Computed values

Compound, Symmetry, Case, Theory, Remark, Result
reactant complex of the gas-phase protolysis Rh(EtCp)(CO)2 + HCOOH → Rh(HCOO)(CO)2 + EtCpH, -, singlet; EtCpH: 1-ethylcyclopentadiene, ωB97M-V//ωB97X-D3(BJ), not checked against measurements, enthalpy change from the free reactants at 298 K -29.8 kJ mol⁻¹
"o-phase Hf0.5Zr0.5O2 MIM stack (TiN(111) electrodes, O excess of 5.6 atoms nm⁻²)", -, Ti atom (bonded to 3 N at 2.07 to 2.13 Å and 2 O at 2.13 to 2.20 Å; 2.1 Å from the defect's centre; in the electrode's outer plane that the polarization points towards) at an O vacancy (1.5 Å outside the electrode's outer plane that the polarization points towards) in a stack, PBEsol ΔSCF on r2SCAN geometries, atoms' shifts narrowly missed their lab check; one small model of the interface; the oxide has a head-to-head domain wall; includes a wider rearrangement of the stack; atoms move off their sites, "XPS binding-energy shift of Ti 2p from the same atom's defect-free value -0.31 eV; Ti 2p chemical shift due to initial-state effects, relative to the same atom in the defect-free system -0.39 eV; core-hole screening contribution to the Ti 2p shift with respect to the same atom in the absence of the defect 0.08 eV"
"metal-insulator-metal stack (amorphous Al2O3, W(110) electrodes, O excess of 6.2 atoms/nm²)", -, O atom (bonded to 2 Al at 1.84 to 1.88 Å and 2 W at 2.14 to 2.23 Å; 2.8 Å from the defect's centre; 1.7 Å into the amorphous Al2O3 from the electrode's outer plane) at H on O's site (1.5 Å into the amorphous Al2O3 from the electrode's outer plane) in a stack, PBEsol ΔSCF on r2SCAN geometries, "atoms' shifts narrowly missed their lab check; one small model of the interface; the stack has a lower, rebuilt form; includes a wider rearrangement of the stack; atoms move off their sites; the oxide's binding energies are probably too high", "O 1s XPS peak position in binding energy (EF = 0, calibrated to one measured peak) 531.64 eV"
the reaction CH3OH* → CH2OH* + H* on Rh(111) precovered with 2.5 Me-amd per nm², -, "1.57 nm² cell, Me-amd: N,N'-dimethylacetamidinate", rev-vdW-DF2, -, breaking C-H bond distance at the TS 1.52 Å; modulus of the imaginary harmonic frequency of the transition structure on a rigid slab 922 1/cm; net Bader charge of the adsorbate at the transition state -0.08 e; ZPE difference between transition state and initial state -0.16 eV
"MgCp2 adsorbed on fluorinated anatase TiO2(101), with 5.2 terminal F and 5.2 bridging F per nm²", -, "coverage 0.86 × 10¹⁴ cm⁻², molecular state", rev-vdW-DF2//r2SCAN+rVV10, "not checked against measurements; partly dissociated, with a bond stretched by over 18%; the gap nearly closes, so it's sensitive to the cell and method", "adsorption energy, negative when adsorption is favourable -1.23 eV"
aqueous etch step in which HF2⁻ breaks the Si-O bond of the Al-silicate cluster SiF3-OAl(OH)2(H2O), -, "plus 3 explicit H2O, etchant conc. 1 M, proceeding associatively", r2SCAN-D4/SMD//B3LYP-D4, "this method missed its lab check; the change with temperature is unreliable; another path, with a much lower barrier, may be taken instead; the metal has fewer neighbors than in many solids, so may react far more easily than its film; the metal may hold too few waters; forms with a further bridge, which can be much lower, were left out", log10 of the pseudo-first-order Eyring rate constant per bond in s⁻¹ at 80 °C and 1 mol/L etchant 6.5
wurtzite-structure AlN containing 12.5 at.% beryllium and 12.5 at.% tin relative to total cations, -, "fully relaxed, one Al36Be6Sn6N48 SQS, lowest unconstrained polarization switching pathway found for 48 f.u.", LDA, not checked against measurements, "energy barrier to polarisation reversal, ΔEb 75.2 meV per formula unit"
ZrC, "Fm-3m, No. 225", "Fe diffusing by the vacancy mechanism, substituting for C, as a complex with a vacant C site", RPBE on r2SCAN geometries, the same calculation in r2SCAN missed its lab check, extrinsic diffusion activation energy (fixed vacancy concentration) 1.71 eV
Ru at the Σ13 (320)[001] symmetric tilt grain boundary in fcc Cu, -, Γ = 1/0.69 atoms/nm², r²SCAN, not checked against measurements, "free-surface segregation energy, ΔE_seg^FS, relative to substitutional solute in bulk Cu, for the lowest-energy site on either fracture surface (negative = segregation favored) -0.09 eV"
free-standing 2H-WSe2 monolayer with an Re interstitial inside the layer, -, -, rev-vdW-DF2, its charges may be different centres, favoured charge state q for EF in the middle of the gap 0.00 e
α-GaN, -, "Be dopant on a Ga site paired with a B dopant on a Ga site, lowest-energy configuration for each charge state", HSE06, not checked against measurements, "defect relaxation volume for q = 0 -16.1 Å³; slope of the defect formation energy versus biaxial strain in the (001) plane (tensile positive) for charge state 0 382 meV/%; dE_f/dε for uniaxial stress ∥ [100] (ε > 0 in tension, q = 0, min. over orientations) 128 meV/%; strain sensitivity of the defect formation energy under [100] uniaxial tensile stress, signed maximum over orientations (q = 0) 134 meV/%"
reaction Co(tmeda)Cl2* → Co(CH3N(CH3)CH2CHN(CH3)CH3)Cl2* + H* on Si-terminated CoSi2(111) precovered with 8.1 Cl per nm², -, "1.49 nm² cell, tmeda: tetramethylethylenediamine", rev-vdW-DF2, "this method missed its lab check on clean surfaces' barriers; the surface itself rearranges; the barrier may be far too high, as the path may not begin at the reactant's lowest pose", "ETS − EIS, with the adsorbed reactant as initial state 2.35 eV"
Zn substituting for Al near the a-Al2O3/a-InGaZnO4 interface, -, "5-coordinated site (all O) in amorphous Al2O3, 4.9 Å away from interface 2", HSE06, one site in one model; this method missed its lab check, "(0/-1) charge transition level above the VBM of amorphous InGaZnO4 1.23 eV; EC − Et (0/-1, a-InGaZnO4) 1.40 eV; (0/-1) charge transition level above the VBM of amorphous Al2O3 0.92 eV; EC − Et (0/-1, a-Al2O3) 4.51 eV"
Hf(N(CH3)2)4 adsorbed on Si-terminated HfSi(210) (axes b < c < a), -, -, rev-vdW-DF2, this method missed its lab check, "surface binding energy of the adsorbate, Eb (negative if bound) -2.79 eV; formation energy referenced to solid Hf and gas-phase CH4, NH3 and H2 2.93 eV"
germanium interstitial in amorphous Ta2O5, -, "charge state +4, EF at midgap, averaged over the lowest-energy site of each cell", r2SCAN+rVV10 on r2SCAN geometries, not checked against measurements; a learned potential made the glass, solution energy relative to bulk Ge -1.43 eV; incorporation energy relative to an isolated Ge atom -5.49 eV
a parallel bilayer of CdI2-type ZnCl2 in AbC CaB stacking, -, "sites lettered from the bottom, anions in capitals", r2SCAN+rVV10, not checked against measurements, stacking energy relative to AbC AbC 47.36 meV per unit cell; d_int (distance between the layers' facing atomic planes) 3.650 Å
"MoCl5 on unpassivated, bare Ti(0001)", -, "coverage 0.84 × 10¹⁴ cm⁻², molecular state", vdW-DF2, "the same calculation in r2SCAN+rVV10 missed its lab check; at best metastable, as a reacted form is lower in r2SCAN+rVV10", "adsorption energy, negative when adsorption is favourable -7.42 eV"
clean Si(001)-2×1, -, "reaction SiH3Cl(g) → SiH2Cl* + H* (dissociative adsorption) at neighbouring atoms of two dimers in one row (bare Ge and bare Ge), 2.36 nm² cell", transition-state theory on rev-vdW-DF2//r2SCAN+rVV10, "r2SCAN+rVV10 missed its lab check on barriers; a state with two lone dangling bonds may have a lower, spin-polarized form", log10 of the rate coefficient in s⁻¹ for crossing the barrier out of the adsorbed state at 400 °C 7.1; log10 of the rate coefficient in s⁻¹ for crossing the barrier out of the adsorbed state at 600 °C 8.1
AcOH-assisted H₂O cleavage of the Si-N bond of SiF3-N(SiH3)2 in water (Si₃N₄ cluster model), -, "plus 3 explicit H2O, etchant conc. 1 M, proceeding associatively", ωB97M-V/SMD//B3LYP-D4, "this method missed its lab check; in ωB97M-V/SMD it lies below a neighboring minimum, so is no barrier from that side", Gibbs free energy of the second transition state (H transfer) relative to the separated reactants at 25 °C 4.6 kJ mol⁻¹
Ge, "Fd-3m, No. 227", "Pd on an interstitial site at the Shockley partial with a 30° angle between Burgers vector and dislocation line, Burgers vector 1/6⟨112⟩, line along ⟨110⟩, glide plane (111), core structure: glide set, with its core atoms paired along the line, one defect per 16.1 Å of line", HSE06 on r2SCAN geometries, the same calculation in r2SCAN missed its lab check in Si; an electronic state is unsure, "dislocation binding energy for a Fermi level 0.11 eV above the valence band maximum, positive if attractive 0.74 eV; dislocation binding energy for a Fermi level 0.61 eV above the valence band maximum, positive if attractive 0.74 eV"
monoclinic ZrO2, P21/c, "Ru on Zr's site, charge +2, spin 1, about C1 symmetry, nucleus: O with 1 Ru at 1.84 Å and 2 Zr at 2.29 to 2.30 Å, 1.84 Å from the atom with the most spin", HSE06, the ground state is unsure, isotropic ¹⁷O HFCC -10.6 MHz; anisotropic ¹⁷O hyperfine coupling constant b (A∥ = a + 2b) -12.3 MHz; quadrupolar coupling constant χ of oxygen-17 -5.66 MHz; quadrupolar asymmetry parameter ηQ 0.23; Voronoi atomic spin population ρ 0.195 electrons; spin-up minus spin-down s occupation in the atom's PAW sphere 0.004 electrons
"aqueous conversion of [Pb(C6H4O7)(H2O)]²⁻ (distorted seesaw, singlet, ligand bound by 1 alcohol O and 2 carboxyl O) to [Pb(C6H5O7)(OH)(H2O)]²⁻ (square pyramidal, singlet, ligand bound by 1 alcohol OH and 2 carboxyl O, protonated at coordinated alcohol O)", -, "balanced by liquid water; ligand, in any protonation state: citrate", r2SCAN-D4/SMD//B3LYP-D4 with no outer waters, not checked against measurements, standard ΔG at 25 °C 18.0 kJ mol⁻¹
zinc-blende GaP, F-43m, "Cu on Ga's site, charge 0, spin 1, about C3v symmetry, nucleus: P with 1 Cu at 2.31 Å and 3 Ga at 2.34 to 2.37 Å, 2.31 Å from the atom with the most spin, mean of 3 alike", HSE06, sensitive to the k-mesh; the isotropic part lacks core polarization, ³¹P A-tensor principal component of least magnitude 45.0 MHz; intermediate-magnitude principal value of the ³¹P hyperfine tensor 58.0 MHz; largest-magnitude principal value of the ³¹P hyperfine tensor 183 MHz
baddeleyite-type HfO2, -, "Ti dopant on a Hf site paired with a Si dopant on a Hf site, lowest-energy configuration for each charge state", DD-r2SCAN, the spin is unsure; not checked against measurements, E(-/2-) - E_VBM 5.35 eV; pressure coefficient of the energy separation from the VBM up to the (-1/-2) level 29 meV/GPa; pressure coefficient of the depth of the (-1/-2) charge transition level below the conduction band edge -21 meV/GPa
amorphous InGaZnO4 with 6.9 OH/nm², -, "band of the antisymmetric deformation of CH3 bonded to Si (4 modes per cell) at the reacting site after the step O-H* + O-SiMe2(NMe2)* → (O)2SiMe2* + HNMe2 (earlier: SiMe2(NMe2)2 binds at O-H and loses NMe2 as HNMe2), supercell cross-section 1.2 nm²", PBEsol, "such values missed their lab check in r2SCAN+rVV10; one small patch, and a learned potential made the glass; the product may have lower forms", intensity-weighted average harmonic wavenumber 1383 1/cm
Nb2O5 (amorphous), -, "reaction Nb-O + HBr → Nb-Br + H-O of one molecule with one Nb-O bond, 3.39 Å reactive Nb–O bond, one picked for a low TS, attacked Nb: 5 O neighbours, leaving-group O: 2 Nb neighbours at 113° and 134° to the bond, before molecule arrival", r2SCAN+rVV10, a learned potential made the glass, QTAIM charge of the attacked Nb center 2.77 e; QTAIM charge of the leaving O atom -1.08 e
the gas-phase dissociative ionization e⁻ + Ni(OH)(dmap) → Ni(OH) + dmap⁺ (rearranged) + 2 e⁻, -, dmap: 1-dimethylamino-2-propoxo, B2GP-PLYP-D3(BJ)//ωB97X-D3(BJ), not checked against measurements; spin-contaminated; an electronic state is unsure, reaction threshold energy from thermochemistry at 0 K 9.22 eV
the aqueous cleavage of the Si-N bond of Si(NHSiH3)2(NH2)-NHSiH3 (a cluster model of silicon nitride) by HF with H3PO4, -, "3 further explicit waters, etchant at 1 mol/L, its parts already together, associative path", ωB97M-V/C-PCM//B3LYP-D4, this method missed its lab check, "ΔGRC relative to isolated reactants (T = 25 °C) 4.8 kJ mol⁻¹; ΔG‡(TS1) vs. separated reactants (Si–F formation + H transfer, 25 °C) 42.6 kJ mol⁻¹; ΔG(INT1, adduct) at 25 °C relative to separated reactants -37.3 kJ mol⁻¹; Gibbs free energy of the second transition state (H transfer) relative to the separated reactants at 25 °C -28.7 kJ mol⁻¹; ΔG(separated reactants → adduct Int2) at 25 °C -33.7 kJ mol⁻¹; free energy of the third transition state (Si-N bond breaking) with respect to the isolated reactants at 25 °C -15.5 kJ mol⁻¹"
"monolayer PtSSe on monolayer PtS2, S-Pt-Se from the bottom, in AbC BcA stacking", -, "stacking listed bottom to top, anions in uppercase, layers strained to a common in-plane lattice constant", HSE06-D3(BJ) on r2SCAN+rVV10 geometries, not checked against measurements, change in electrostatic potential from the bottom vacuum to the top vacuum 757.1 mV
the reactant complex of the gas-phase abstraction W((CH3)3CN)2(N(CH3)2)2 + CH3 → W((CH3)3CN)2(CH3NCH2)(N(CH3)2) + CH4, -, doublet, PBE0-D3(BJ)//ωB97X-D3(BJ), not checked against measurements, enthalpy change from the free reactants at 298 K -10.0 kJ mol⁻¹
CH3CH2O* on Ir(111) with C5H5 preadsorbed at 1.9 nm⁻², -, cell cross-section 1.61 nm^2, rev-vdW-DF2, this method missed its lab check on clean surfaces; the layer has a lower arrangement that the search missed, "energy of formation from CH4(g), H2O(g) and H2(g) 1.54 eV"
amorphous In-Ga-Zn oxide (In:Ga:Zn = 4:1:1), -, "In atom (bonded to 6 O; to 5 O without the defect; 3.00 Å from the defect) at an O vacancy (charge +2; the missing O was bonded to 3 In; nearest metals In at 2.3 Å, In at 2.5 Å, In at 2.8 Å, In at 3.0 Å and In at 3.1 Å)", r²SCAN, "not checked against measurements; a learned potential made the glass; without the cell's charged background, about 0.2 eV higher per unit of positive charge; with the core hole its sign may differ", initial-state In 1s core-level binding energy shift relative to the In average in the defect-free film 0.32 eV; initial-state In 1s core-level binding energy shift relative to the same atom in the defect-free structure 0.26 eV